Within LDA, Ta2Mn4GeSi [P4/mmm] is found to have a density of states within about 0.2 eV of the Fermi level of 0.949 states/eV per atom and a largest spin moment on one atom of 0.000 μB.
FeZr2Ga2 [P4/mbm] (on the lattice of FeTi2Ga2) was studied in r²SCAN, where its density of states within about 0.2 eV of the Fermi level equals 0.514 states/eV per atom, its spin polarisation near the Fermi level equals 1.60 % and its largest spin moment on one atom equals 2.219 μB.
Rh7Ag [Fm-3m] (+1.2% biaxial strain in the (001) plane) was studied in PBEsol, where its density of states within about 0.2 eV of the Fermi level equals 1.590 states/eV per atom, its energy relative to the unstrained cell equals 4.520 meV/atom and its mean in-plane stress, positive in tension equals 4.157 GPa.
cubic FeRu2Ga [Fm-3m, no. 225] (6 GPa) was studied in LAK, where its density of states within about 0.2 eV of the Fermi level equals 0.870 states/eV per atom, its mean Fermi velocity equals 3.861 10⁵ m/s, its spin polarisation near the Fermi level equals 30.29 % and its largest spin moment on one atom equals 3.209 μB.
Within HISS, tetragonal Y2TaNbSn2 [P-4m2, no. 115] (+3% shear deformation between [110] and [001]) is found to have a density of states within about 0.2 eV of the Fermi level of 0.802 states/eV per atom, an energy relative to the unstrained cell of 3.766 meV/atom and a shear stress of 1.697 GPa.
cubic Zr6PtSn [Pm-3, no. 200] was studied in LDA, where its density of states within about 0.2 eV of the Fermi level equals 0.981 states/eV per atom.
Within r²SCAN, orthorhombic TaTi2C [Cmmm, no. 65] (cell parameters taken from HfTi2C) is found to have a density of states within about 0.2 eV of the Fermi level of 0.704 states/eV per atom and a mean Fermi velocity of 2.646 10⁵ m/s.
Within PBEsol, orthorhombic NbV2P [Cmcm, no. 63] (-3% biaxial strain in (001), no Poisson relaxation) is found to have a density of states within about 0.2 eV of the Fermi level of 0.577 states/eV per atom, an energy relative to the unstrained cell of 43.28 meV/atom and a mean in-plane stress, positive in tension of -17.88 GPa.
Within HSE06, beta-Ti3Au [Pm-3n] is found to have a density of states within about 0.2 eV of the Fermi level of 0.510 states/eV per atom.
Within PBEsol, cubic Ti6AgAu [Pm-3, no. 200] is found to have a density of states within about 0.2 eV of the Fermi level of 1.066 states/eV per atom.
tetragonal BaAg2As2 [I4/mmm, no. 139] was studied in LDA, where its density of states within about 0.2 eV of the Fermi level equals 0.390 states/eV per atom.
Within LDA, cubic IrPd7 [Fm-3m, no. 225] is found to have a density of states within about 0.2 eV of the Fermi level of 1.688 states/eV per atom.